DFT results

| Compound | Space group | Theory | Remark | Energy of formation [eV/atom] |
|---|---|---|---|---|
| Y4InS3 | I4/mmm | vdW-DF3-opt1 | - | -1.8 |
| MgV2Se4 | Fd-3m | LAK | doubtful: it includes the strain energy of another functional's geometry | -1.0 |
| Sc2CoGa | P4/mmm | DFT-PBEsol | - | -0.5 |
| NbWAl6 | Cmmm | DFT-HSE06 | doubtful: it includes the strain energy of another functional's geometry | -0.3 |
| MoCoSi4 | R-3m | DFT-r2SCAN | - | -0.2 |
| Ba2Hg4Si3GeO14 | Pm | DFT-PBEsol | - | -1.9 |
| Na3VTe4 | I-43m | DFT-HSE06 | - | -0.7 |
| Pb3SnCd2Te6 | P3m1 | DFT-PBEsol | - | -0.3 |
| Au2AlBO4 | I-4 | PBEsol+D3(BJ) | doubtful: it includes the strain energy of another functional's geometry | -1.4 |
| La2PdPtGa2N2 | P2_1/m | SCAN+rVV10 | doubtful: it includes the strain energy of another functional's geometry | -1.2 |
| Tl4CdHgSi2Te8 | P-42m | DFT (LDA) | doubtful: it includes the strain energy of another functional's geometry | -0.1 |
| Mg2SnGeO6 | C2/m | DFT-HSE06 | - | -2.1 |